Simulation summary

| compound | symmetry | case | method | mean E_surf [J m⁻²] | average tensile surface stress (τ_11 + τ_22)/2 [N/m] |
|---|---|---|---|---|---|
| MoRu6Al5 | Immm | (011) surface, ending in half a plane of Ru over Al, Ru, Al, Ru, Al, Ru and Mo and, on the other side, ending in half a plane of Ru over Al, Ru, Al, Ru and Mo | r2SCAN | 2.84 | 1.9 |
| LaMnIrSi2 | I-4m2 | (103) slab, half a layer of Mn termination above Ir and, on the other side, half a layer of Mn termination above Si | r2SCAN | 1.47 | 0.7 |